{"compound": "WRh3", "space_group": "Pmmn", "system": "(100) surface plane, 8.6-Å-thick slab", "method": "PBEsol", "work function Φ [eV]": 5.24}
{"compound": "YVO3", "space_group": "Pnma", "system": "(001) surface plane, 5.2-Å-thick slab", "method": "r2SCAN", "surface energy [J m-2]": 1.57}
{"compound": "ZrInSeS", "space_group": "R3m", "system": "(11-20) surface plane, 3.6-Å-thick slab", "method": "HSE06", "average DOS within approximately ±0.2 eV of the Fermi level [states/eV per atom]": 0.327}
{"compound": "TaNb3AsP3", "space_group": "C2", "method": "AM05", "remark": "doubtful: it includes the strain energy of another functional's geometry", "heat of formation [eV atom⁻¹]": -0.96}